Simulation summary

* bare, unpassivated NiSi(010) (space group No. 62, Pnma setting, b shortest), surface Ni atom (bonded to 3 Si, and to N of the adsorbate; 0.2 Å above the adsorbate-free surface's top heavy atom) beside reacted NF3 (split into N (on Ni and Si) and 3 × F (on Si)), coverage = 0.89/nm2: PBEsol ΔSCF on r2SCAN+rVV10 geometries (remark: its lab check passed, but had no case like this; the thin slab distorts; the surface is metastable, as it has a lower form; its calibration, in a metal, may not carry over; other products may be lower) core-level Ni 2p3/2 binding energy (from the Fermi level, calibrated to one measured line) 852.57 eV